formula; symmetry; functional; result
BeYbF4; No. 14; DFT (r2SCAN); "elastic constant (C44) 35.8 GPa; elastic constant (C55) 26.0 GPa; elastic constant (C66) 25.5 GPa; elastic constant (C15) 1.4 GPa; elastic constant (C25) -8.8 GPa; elastic constant (C35) -7.9 GPa"
Ba2CaPd3Bi4; P-4m2; r2SCAN+rVV10; formation energy -0.77 eV/atom